{"formula": "tetragonal ordered Cd₀.₈Zn₀.₂Te", "sg": "No. 119", "xc": "r2SCAN+rVV10", "energy of formation [eV per atom]": -0.51}
{"formula": "orthorhombic IrCaO₃", "sg": "No. 63", "xc": "DFT-r2SCAN", "energy of formation [eV per atom]": -1.90}
{"formula": "Pb15Zr16WO48", "sg": "P1", "xc": "DFT-r2SCAN", "energy of formation [eV per atom]": -2.66}
{"formula": "trigonal NbZr₂C₃", "sg": "No. 164", "xc": "DFT-r2SCAN", "energy of formation [eV per atom]": -0.90}
{"formula": "Sc15In32AlO72", "sg": "P3", "xc": "DFT-r2SCAN", "energy of formation [eV per atom]": -2.46}
{"formula": "Pr7TiNi8Bi8", "sg": "F-43m", "xc": "DFT-r2SCAN", "energy of formation [eV per atom]": -0.65}
{"formula": "Hf4SiC2", "sg": "Cmcm", "xc": "DFT-r2SCAN", "energy of formation [eV per atom]": -0.91}
{"formula": "orthorhombic HgNi₂Lu₂", "sg": "No. 65", "xc": "DFT-r2SCAN", "energy of formation [eV per atom]": -0.49}
{"formula": "Ti6Al2O", "sg": "Fm-3m", "xc": "DFT-r2SCAN", "energy of formation [eV per atom]": -0.91}
{"formula": "monoclinic DyClF₂", "sg": "No. 11", "xc": "optB86b-vdW", "energy of formation [eV per atom]": -3.73}
{"formula": "monoclinic W₂NdKO₈", "sg": "No. 12", "xc": "DFT-r2SCAN", "energy of formation [eV per atom]": -2.76}
{"formula": "MgIn", "sg": "P4/mmm", "xc": "r2SCAN+rVV10", "energy of formation [eV per atom]": -0.14}
{"formula": "tetragonal SnLa₂Se", "sg": "No. 141", "xc": "r2SCAN+rVV10", "energy of formation [eV per atom]": -1.61}
{"formula": "monoclinic Na₆Si₂Se₇", "sg": "No. 15", "xc": "DFT-r2SCAN", "energy of formation [eV per atom]": -1.10}
{"formula": "SmPdAl", "sg": "Pnma", "xc": "DFT-r2SCAN", "energy of formation [eV per atom]": -0.89}
{"formula": "tetragonal Tl₄Sb", "sg": "No. 124", "xc": "r2SCAN+rVV10", "energy of formation [eV per atom]": 0.04}
{"formula": "cubic Ni₆MnHf", "sg": "No. 225", "xc": "DFT-r2SCAN", "energy of formation [eV per atom]": -0.28}
{"formula": "monoclinic WNa₃KO₅", "sg": "No. 12", "xc": "r2SCAN+rVV10", "energy of formation [eV per atom]": -2.19}
{"formula": "PtGe64", "sg": "R-3m", "xc": "r2SCAN+rVV10", "energy of formation [eV per atom]": 0.03}
{"formula": "monoclinic TcSn₁₆Ca₇O₃₂", "sg": "No. 8", "xc": "DFT-r2SCAN", "energy of formation [eV per atom]": -1.98}
{"formula": "orthorhombic HfCa₂O₄", "sg": "No. 61", "xc": "DFT-r2SCAN", "energy of formation [eV per atom]": -3.51}
{"formula": "monoclinic Bi₈Ga₁₅CuP₈", "sg": "No. 5", "xc": "r2SCAN+rVV10", "energy of formation [eV per atom]": -0.16}
{"formula": "trigonal InSiSe₃", "sg": "No. 162", "xc": "vdW-DF3-opt2", "energy of formation [eV per atom]": -0.47}
{"formula": "CaAgIn4", "sg": "Cmcm", "xc": "revTPSS", "energy of formation [eV per atom]": -0.26}